First-principles data

* Al(N(CH3)2)Cp adsorbed on Al/Ru-terminated RuAl(110): RPBE//rev-vdW-DF2 (remark: the same calculation in rev-vdW-DF2 missed its lab check; an adsorbate's ring lies on the surface, and has nearly left its metal; some starts fell apart, so it may be short-lived) formation energy (against Al(s), CH4(g), NH3(g) and H2(g)) 7.55 eV
* Si(100)-(2×1), with one Cl on each dimer atom, O atom (in C4H12O4Ti; bonded to C and Ti; O-C 1.40 Å, O-Ti 1.77 Å) of reacted Ti(OMe)4 (turned into C4H12ClO4Ti (with Cl from the slab, on Si)), coverage 0.85 per nm²: PBEsol ΔSCF on r2SCAN+rVV10 geometries (remark: its lab check passed, but had no case like this; other products may be lower) core-level O 1s binding energy (from the vacuum level of the adsorbate-free surface, calibrated to one measured line) 537.15 eV
* zirconium silicate (ZrSiO4) (I41/amd, tetragonal), point defect Au_i, in the lowest form on its migration path: DFT (r2SCAN) (remark: a rival form or path lies close; not checked against measurements) relaxation volume (charge -1, Fermi level at the valence band top) 15.2 Å³, relaxation volume (charge -1, Fermi level at the conduction band bottom) 10.8 Å³
* reaction MoCp2* → Mo(cyclo[CCHCHCHCH])(Cp)* + H* on Si-terminated tetragonal MoSi2(112): harmonic transition-state theory on rev-vdW-DF2 (remark: this method missed its lab check on barriers; an adsorbate's ring lies on the surface, and has nearly left its metal; the barrier may be too low, as DFT didn't follow the whole path) log10 of the backward rate constant in s⁻¹ (300 °C, per site at unit coverages) -6.2
* β-Si3N4(0001) with 6.0 × 10¹⁴ NH2/cm² and 6.0 × 10¹⁴ NH/cm², etch step (*N)2(*NH)Si(CH3) + HF(g) + H2O(g) → (*N)2SiF(CH3)···*NH2 + H2O(g) (HF adding across the Si-N back bond (to *NH), with H2O as the proton's relay), 1.50 nm² cell: HSE06-D3(BJ)//r2SCAN+rVV10 with a CCSD(T) cluster correction (remark: not checked against measurements; a better way to the gas may need less) desorption energy of the gaseous product 0.67 eV
* gas-phase protolysis WH2Cp2 + H2O2 → WH(OOH)Cp2 + H2: r2SCAN-D4//ωB97X-D3(BJ) (remark: the same calculation in ωB97M-V missed its lab check on transition metals' reaction enthalpies) reaction enthalpy at 298 K -35.8 kJ/mol
* a-InGaZnO4 functionalized with OH at 6.9 groups/nm², surface O atom (bonded to Ga and In, and to Al of the adsorbate; 1.2 Å below the adsorbate-free surface's top heavy atom) beside the adsorbed product of the step O-AlEt2* + H2O → O-AlEt(OH)* + C2H6 (earlier: AlEt3 monomer binds at O-H and loses Et as C2H6), coverage 0.86 per nm²: r2SCAN+rVV10 (remark: one small patch, and a learned potential made the glass; the surface is metastable, as it has a lower form; the product may have lower forms) bond length O-Ga 1.82 Å, bond length O-In 2.12 Å, bond length O-Al (to the adsorbate) 1.81 Å
* dissociation of adsorbed BH3 into BH2* and H* on Ir(111) bearing 1.9 hexafluoroacetylacetonate per nm², 1.61 nm² cell, hfac: hexafluoroacetylacetonate: r2SCAN+rVV10//rev-vdW-DF2 (remark: the same calculation in rev-vdW-DF2 missed its lab check on clean surfaces' barriers; any barrier to entering the layer is left out; no saddle was found on the path) energy of the proposed path's top relative to the gas-phase reactant -2.93 eV
* gas-phase insertion pathway from WF6 + SiHCl to W(SiHClF)F5: ωB97X-D3(BJ) activation entropy at 298 K and 1 bar (from separated reactants, singlet path) -141.2 J/(mol K), zero-point contribution to the activation enthalpy (from separated reactants, singlet path) 5.0 kJ/mol
* reaction Ni(iPr-amd)2(g) + AlH3(N(CH3)3)(g) → NiAl(s) + 2 CH3CH(CH3)NC(CH3)NC(CH3)CH3(g) + N(CH3)3(g) + 5/2 H2(g), iPr-amd: N,N'-diisopropylacetamidinate: ωB97M(2) with measured sublimation enthalpies and rev-vdW-DF2's formation energy of the solid (remark: the same calculation in ωB97M-V missed its lab check) reaction enthalpy at 298 K -0.24 eV
* bare β-Ga2O3(010), ordered monolayer of the phosphonic acid C8H19O3P (R-PO(OH)2 → RPO3H* + H*, R = octyl, H* on a surface anion), 2.91 molecules per nm², 2 per cell: rev-vdW-DF2 (remark: this kind of calculation missed its lab check; protons moved, so the layer isn't quite the equation's product; includes a rearrangement of the surface) monolayer thickness (from the uncoated surface's top atom to the molecules', not counting H) 7.8 Å
* 2H-MoSe2 (P63/mmc) with a substitutional Cl_Se density of 6.7×10²⁰ cm⁻³ (2.08% of the Se sublattice), bulk layered crystal, periodic array of neutral dopants, at the undoped r2SCAN+rVV10 lattice, site symmetry 3m: r2SCAN on r2SCAN+rVV10 geometries (remark: not checked against measurements; another form is close in energy, and other methods may prefer it) change from spin-orbit coupling in the Fermi level's depth in the band (undoped host with as many electrons in rigid bands) -0.001 eV
* reconstructed amorphous Al2O3 with F, one impact of a neutral 5 eV H atom, incident along the normal, aimed at a point 0.1 Å from the highest Al atom, on a line that passes 0.84 Å from F 1.3 Å above the top and 0.10 Å from Al at the top, slab at 0 K, depths below the host's highest atom, negative above it: r2SCAN molecular dynamics (remark: one trajectory, not a mean; a learned potential made the glass) gain in potential energy (at 0.3 fs) -0.01 eV, gain in potential energy (at 2.3 fs) 0.01 eV, gain in potential energy (at 4.4 fs) 0.22 eV, gain in potential energy (at 6.5 fs) 0.98 eV, gain in potential energy (at 9.1 fs) 2.09 eV, gain in potential energy (at 11.4 fs) 2.35 eV
* the gas-phase abstraction Mo(PhMe)2 + OH → Mo(cyclo[C(CH2)CHCHCHCHCH])(PhMe) + H2O: transition-state theory with Eckart tunneling on PBE0-D3(BJ)//ωB97X-D3(BJ) (remark: not checked against measurements; in ωB97M-V at 300 °C it's limited by collisions, so only an upper bound; overstated, as the saddle lies below the reactants) log10 of the rate constant in cm³ molecule⁻¹ s⁻¹ (100 °C, high-pressure limit) -9.3, log10 of the rate constant in cm³ molecule⁻¹ s⁻¹ (200 °C, high-pressure limit) -9.2, log10 of the rate constant in cm³ molecule⁻¹ s⁻¹ (300 °C, high-pressure limit) -9.2, log10 of the rate constant in cm³ molecule⁻¹ s⁻¹ (400 °C, high-pressure limit) -9.1
* amorphous In-Ga oxide (In:Ga = 1:1), In atom (bonded to 4 O; 3.78 Å from the defect) at an O vacancy holding two H (charge 0; as two H on metals; the missing O was bonded to 3 In and 1 Ga; nearest metals In at 1.9 Å, In at 2.1 Å, Ga at 2.4 Å, In at 2.5 Å and In at 3.9 Å): LAK on r2SCAN geometries (remark: such values missed their lab check, which had only other elements; a learned potential made the glass) quadrupole coupling C_Q of ¹¹⁵In 381 MHz
* Al(dmap)Cl2 adsorbed on Al-terminated Ni2Al3(10-11), dmap: 1-dimethylamino-2-propoxide: detailed balance with unit sticking on rev-vdW-DF2 (remark: this method missed its lab check on binding energies) log10 of the desorption rate constant in s⁻¹ (200 °C) -3.5, log10 of the desorption rate constant in s⁻¹ (300 °C) 0.2, log10 of the desorption rate constant in s⁻¹ (400 °C) 2.8
* hydroxylated monoclinic HfO2(-111), with 2.3 terminal OH, 2.3 bridging OH and 2.3 H2O per nm², C atom (bonded to H and 2 C) of intact adsorbed acetylacetone (enol), coverage 0.76 per nm²: HSE06 ΔSCF on r2SCAN+rVV10 geometries (remark: its lab check passed, but had no case like this; at best metastable, as a reacted form is lower) core-level C 1s binding energy (from the vacuum level of the adsorbate-free surface, calibrated to one measured line) 290.45 eV
* ordered Ga0.5Al0.5Sb (P-4m2, tetragonal), point defect B_i, an ordered alloy: hybrid DFT (HSE06) (remark: the guest may have taken a host atom's site) distance from the B atom to its nearest neighbour, Sb (charge +1) 2.35 Å
* H_O in a-InSnO (In:Sn = 1:1), mean over sites: hybrid DFT (HSE06) (remark: a learned potential made the glass; not checked against measurements; leaves out levels buried in the valence band, so may be too shallow; some of its traps are shallow in r2SCAN, and may ionise in a larger cell) filled Kohn-Sham defect level relative to the conduction band minimum (charge -1) -0.54 eV
* 4H-silicon carbide, C_Si–Vac_Si pair, on the hexagonal site of Si and the quasi-cubic site of Si, net spin 2 μB at charge -2 and 1 μB at charge -3: DFT (r2SCAN) (remark: the spin is unsure; this method missed its lab check) transition level above valence band (-2/-3) 2.43 eV, transition level below conduction band (-2/-3) 0.18 eV
* non-crystalline In-Ga oxide of metal composition In:Ga = 1:2, hydroxyl's O at interstitial H (charge -1; with two electrons trapped on metals): r2SCAN ΔSCF (remark: a learned potential made the glass; some sites may ionize in a larger cell; some sites aren't minima in HSE06; most sites include a lasting rearrangement of the glass; most sites are probably less stable than at charge +1) scatter (1σ) of the core-level O 1s binding-energy shift (over 33 sites) 0.44 eV
* (101) face of alpha-cristobalite SiO2 carrying 4.9 hydroxyls per square nanometre as single silanols, C atom (in C4H10O2Sb; bonded to 2 H, O and C; C-O 1.44 Å, C-C 1.51 Å) of the adsorbed product of the step O-H* + Sb(OEt)3 → O-Sb(OEt)2* + EtOH, coverage 0.61 per nm²: PBEsol ΔSCF on r2SCAN+rVV10 geometries (remark: not checked against measurements; the product may have lower forms; less sure, as electrons probably drifted into a level that the hole pulls down) core-level C 1s binding-energy shift (relative to C bonded to 2 H, O and C in gaseous Sb(OEt)3) 0.20 eV
* B- and P-doped silica glass with B:P:Si = 3:2:14 (simulated as Si28B6P4O75), reaction P=O + H2 → P(H)-OH of one molecule with one P=O bond, lowest found in a search over such bonds: r2SCAN on r2SCAN+rVV10 geometries (remark: the same calculation in r2SCAN+rVV10 missed its lab check on reaction energies; the glass is a bond-switching model) reaction energy (from the free gas and the empty glass, negative if favourable) 0.40 eV
* anatase-phase TiO2 (space group I41/amd) with 6.25% of the Ti atoms replaced by Si (1.8×10²¹ cm⁻³), periodic array of neutral dopants, at the undoped r2SCAN lattice, no spin-orbit coupling: HSE06 on r2SCAN geometries (remark: not checked against measurements; other states lie between the host-like edges) calculated gap between the doped cell's filled and empty bands (at the sampled k-points) 3.451 eV